orthorhombic V(CN2)F [Cmcm]
functional: r2SCAN+rVV10
magnetic moment per atom: 0.00 Bohr magnetons per atom

tetragonal Ba2Eu2Cu2Ti2O11 [P4/mmm]
functional: DFT (r2SCAN)
magnetic moment per atom: 0.00 Bohr magnetons per atom

monoclinic Na2Mn2VSe4 [C2/m]
functional: DFT (r2SCAN)
magnetic moment per atom: 0.00 Bohr magnetons per atom

tetragonal K2PaMoO6 [I4/mmm]
functional: DFT (r2SCAN)
magnetic moment per atom: 0.00 Bohr magnetons per atom

tetragonal Zr5Fe4Au [P4/mmm]
functional: DFT (r2SCAN)
magnetic moment per atom: 0.00 Bohr magnetons per atom

CaMnFeF6 [P42nm]
functional: r2SCAN+U
magnetic moment per atom: 0.11 Bohr magnetons per atom

hexagonal CrMn6P4 [P-6m2]
functional: DFT (r2SCAN)
magnetic moment per atom: 1.68 Bohr magnetons per atom

orthorhombic Zr5Co2Bi2 [Cmce]
functional: DFT (r2SCAN)
magnetic moment per atom: 0.00 Bohr magnetons per atom

rhombohedral K3Co2Br8 [R-3m]
functional: r2SCAN+U+rVV10
magnetic moment per atom: 0.00 Bohr magnetons per atom

hexagonal FrMnCl3 [P63/mmc]
functional: r2SCAN+U+rVV10
magnetic moment per atom: 0.00 Bohr magnetons per atom

Sr5Zn [C2/m]
functional: DFT (r2SCAN)
magnetic moment per atom: 0.01 Bohr magnetons per atom

tetragonal Mn3CoAl4 [P4/mmm]
functional: DFT (r2SCAN)
magnetic moment per atom: 0.29 Bohr magnetons per atom

monoclinic Rb2Ag2PaSe4 [C2/m]
functional: r2SCAN+rVV10
magnetic moment per atom: 0.00 Bohr magnetons per atom

Ba6Bi2PSe [P21/c]
functional: r2SCAN+rVV10
magnetic moment per atom: 0.10 Bohr magnetons per atom

Ca2MnPd3Ge4 [P-4m2]
functional: DFT (r2SCAN)
magnetic moment per atom: 0.34 Bohr magnetons per atom

monoclinic K3Tl3AgBr8 [C2/m]
functional: r2SCAN+rVV10
magnetic moment per atom: 0.00 Bohr magnetons per atom